{"compound": "gaseous MoFCl2", "system": "name: dichlorofluoromolybdenum", "method": "binary-encounter-Bethe (BEB) theory on Hartree-Fock orbitals with an ωB97M-V threshold", "remark": "not checked against measurements; Hartree-Fock's electronic state may differ from DFT's", "electron-impact ionization rate coefficient (Maxwellian electrons, kT = 2 eV) [m³/s]": 1.6e-16, "electron-impact ionization rate coefficient (Maxwellian electrons, kT = 3 eV) [m³/s]": 1.6e-15, "electron-impact ionization rate coefficient (Maxwellian electrons, kT = 5 eV) [m³/s]": 1.2e-14, "electron-impact ionization rate coefficient (Maxwellian electrons, kT = 10 eV) [m³/s]": 6.8e-14}
{"compound": "amorphous silicon nitride with excess silicon and 13 at.% incorporated H (SiN:H, simulated as Si52N56H16)", "system": "reaction Si-H + H2O → Si-OH + H2 of one molecule with one Si-H bond, minimum encountered when sampling such bonds", "method": "r2SCAN+rVV10", "remark": "this method missed its lab check on reaction energies; the glass is a bond-switching model", "reaction energy (from the free gas and the empty glass, with the by-product removed to the gas, negative if favourable) [eV]": -1.37}
{"compound": "gallium zinc oxide (amorphous, 1 Ga per 1 Zn)", "system": "O atom (neighbours Ga at 1.85 Å (which has 4 O), Zn at 1.93 Å (3 O), Zn at 2.07 Å (4 O), Zn at 2.14 Å (4 O); 2.88 Å from the defect) at interstitial H (charge 0; as H on metal; nearest metals Zn at 1.7 Å, Zn at 1.9 Å, Ga at 3.1 Å, Zn at 3.4 Å and Ga at 3.6 Å)", "method": "LAK on r2SCAN geometries", "remark": "a learned potential made the glass; the structure isn't a minimum in HSE06; this form is never the stable one in HSE06", "net s spin on the atom (in its PAW sphere) [electrons]": 0.002, "net p spin on the atom (in its PAW sphere) [electrons]": 0.051}
{"compound": "clean monoclinic HfO2(001)", "system": "ordered monolayer of the amine C4H11N (R-NH2 → RNH2*, R = butyl), coverage 2.53 molecules nm⁻², 2 per surface cell", "method": "rev-vdW-DF2", "remark": "includes a rearrangement of the surface", "number of gauche bonds in the tails [per cell]": 0, "mean number of bonds to the surface [per molecule]": 1, "mean bond length from the molecule's N to the surface's Hf [Å]": 2.32}
{"compound": "NiCl2(10-14) with an extra NiCl2 formula unit", "system": "reaction Ni(PMe3)2* + 2 Cl* → NiCl2(PMe3)2(g) at the added Ni atom (originally bonded to 4 Cl), lateral cell area of 1.44 nm²", "method": "RPBE//r2SCAN+rVV10", "remark": "not checked against measurements; another spin state is close in energy", "desorption energy of the etch product [eV]": -0.43}
{"compound": "amorphous InGaZnO4 (cooled at 270 K/ps)", "system": "In atom (with a share of the trapped electrons; neighbours O at 2.20, 2.23 and 2.25 Å; nearest metal Zn at 2.69 Å; 4.03 Å from the defect) at interstitial H (charge -1; as a hydroxyl; nearest metals Zn at 2.5 Å, Ga at 2.8 Å, In at 2.9 Å, Zn at 3.0 Å and Ga at 3.1 Å)", "method": "r²SCAN", "remark": "not checked against measurements; a learned potential made the glass; metals trap two of the electrons, and in HSE06 such forms are almost never as stable as charge +1; includes a lasting rearrangement of the glass; without the cell's charged background, about 0.2 eV higher per unit of positive charge; with the core hole its sign may differ", "initial-state In 1s binding-energy shift (relative to its element's mean in the defect-free film) [eV]": 0.26, "initial-state In 1s binding-energy shift (relative to the same atom without the defect) [eV]": 0.31}
{"compound": "gaseous Se(OiPr)", "system": "name: isopropoxoselenium", "method": "ωB97M-V//ωB97X-D3(BJ)", "remark": "not checked against measurements", "adiabatic ionization energy [eV]": 8.40}
{"compound": "gaseous OsF", "system": "name: osmium monofluoride", "method": "binary-encounter-Bethe (BEB) theory on Hartree-Fock orbitals with an ωB97M-V threshold", "remark": "not checked against measurements; its ionization threshold is unsure; Hartree-Fock's electronic state may differ from DFT's", "electron-impact ionization rate coefficient (Maxwellian electrons, kT = 2 eV) [m³/s]": 2.8e-16, "electron-impact ionization rate coefficient (Maxwellian electrons, kT = 3 eV) [m³/s]": 1.9e-15, "electron-impact ionization rate coefficient (Maxwellian electrons, kT = 5 eV) [m³/s]": 1e-14, "electron-impact ionization rate coefficient (Maxwellian electrons, kT = 10 eV) [m³/s]": 4.8e-14}
{"compound": "rutile titanium dioxide", "space_group": "P4_2/mnm, No. 136", "system": "interstitial platinum atom (Pt(i))", "method": "r2SCAN with HSE06 band edges", "remark": "a lower state may be missing; spin-orbit coupling matters here, and is left out; less sure for a partly filled d or f shell; the host's gap is unsure", "transition level above valence band (+4/+2) [eV]": 2.29, "transition level below conduction band (+4/+2) [eV]": 1.08}
{"compound": "otherwise clean GaAs(001)-β2(2×4)", "system": "reaction H* + H* → H2(g) (recombinative desorption) at a threefold atom at the trench's edge and the dimer atom that it bears (Ga-H and As-H), 2.55 nm² cell", "method": "r2SCAN+rVV10", "remark": "this method missed its lab check on barriers; a higher saddle may lie on the way", "activation barrier [eV]": 1.56, "reverse barrier (from the adsorbed products) [eV]": 1.34}
{"compound": "R3m InGaZnO4 with 25% of the In atoms replaced by Zr (3.1×10²¹ cm⁻³)", "system": "Ga and Zn on separate crystal planes, periodically arranged neutral dopants, cell fixed to the undoped r2SCAN one, spin-orbit interaction omitted", "method": "r²SCAN", "remark": "the same calculation in HSE06 missed its lab check", "theoretical change in the band gap (undoped host with as many electrons in jellium) [eV]": -0.003, "rise of the absorption edge (undoped host with as many electrons in jellium) [eV]": 1.999, "optical effective mass (undoped host with as many electrons in jellium) [m_e]": 0.656, "unscreened plasma energy (undoped host with as many electrons in jellium) [eV]": 2.54}
{"compound": "gaseous InH3(PMe3)", "system": "name: trihydrido(trimethylphosphine)indium", "method": "B2GP-PLYP-D3(BJ)//ωB97X-D3(BJ)", "remark": "not checked against measurements", "vertical ionization energy [eV]": 9.14, "adiabatic ionization energy (the cation is in loosely held pieces) [eV]": 6.72}
{"compound": "amorphous SiO2 surface bearing 4.1 OH groups per nm²", "system": "reaction O-H* + HfCpCl3 → O-HfCl3* + CpH (HfCpCl3 = trichloro(cyclopentadienyl)hafnium) at a full inhibitor layer of (dimethylamino)trimethylsilane (bound by SiMe3(NMe2) + H* → SiC3H9* + C2H7N; 2.8 per nm²), lateral cell area: 1.45 nm²", "method": "optB88-vdW//r2SCAN+rVV10", "remark": "not checked against measurements; one patch of a glass that a learned potential made; the slab has a lower form", "reaction energy (from the separated reactants to the adsorbed products) [eV]": 1.32, "reaction energy (from the separated reactants to the separated products) [eV]": 0.29}
{"compound": "formation of atomic silicon and hexafluoroacetylacetonate from SiOC(CF3)(CHC(CF3)(O)) on Ru(0001) (all species adsorbed)", "system": "hfac: hexafluoroacetylacetonate", "method": "harmonic transition-state theory on rev-vdW-DF2", "remark": "this method missed its lab check on barriers", "log10 of the forward rate constant in s⁻¹ (200 °C)": 7.9, "log10 of the forward rate constant in s⁻¹ (300 °C)": 8.8, "log10 of the forward rate constant in s⁻¹ (400 °C)": 9.4, "log10 of the backward rate constant in s⁻¹ (300 °C, per site at unit coverages)": 8.5}
{"compound": "gas-phase dissociation GaMe(NHtBu)⁺ → GaMe⁺ + NHtBu", "method": "ωB97M-V//ωB97X-D3(BJ)", "remark": "not checked against measurements", "dissociation energy at 0 K [eV]": 3.80}
{"compound": "amorphous In-Ga-Zn-O (In:Ga:Zn = 3:1:2)", "system": "O atom (bonded to 2 In and 1 Ga at 1.80 to 2.19 Å), pristine, quenched model 3", "method": "r2SCAN with semicore states", "remark": "such values missed their lab check; a learned potential made the glass; the sign means little, as η is near 1", "quadrupole coupling C_Q of ¹⁷O [MHz]": 5.24}